Calculated properties

Q: What does DFT-r2SCAN give for Ta₆Ni₁₆Ge₃Si₄(100) surface (space group I4/mmm) (nonmagnetic calculation)?
A: The surface energy is 2.35 J/m².

Task: estimate the DFT-PBEsol result for Ti₁₁Ta₉Ge₆C₁₆Sb₂ (space group R3̄m).
Answer: formation energy -0.71 eV per atom

Task: estimate the DFT-r2SCAN result for the platinum copper boride Pt₄CuB₂ (space group P3̄m1).
Answer: net magnetic moment 0.00 μB per atom

Q: What does r²SCAN+rVV10 give for GdSnI₈O₂₃F (space group P1)?
A: The bulk modulus is 34 GPa.